Compound & System & Functional & Remark & net GPC (Ru, 200 °C) [atoms/nm²] \\
\hline
thermal-mode ALD Ru on Ru(0001) (precursor: Ru(tmm)(CO)$_{3}$, tmm = trimethylenemethane, co-reactant: NH$_{3}$) & doses: 10 Pa for 2 s then 100 Pa for 10 s, with 5 s purges, tmm: trimethylenemethane & a mean-field microkinetic model on optB88-vdW//rev-vdW-DF2 (worse than guessing on published processes) & this model missed its lab check; the model has no sink for the precursor's carbon, so any that stays limits growth; no growth of Ru, with solid C favoured; that may be false, as this functional puts deposition too far uphill; not yet steady & 0.00 \\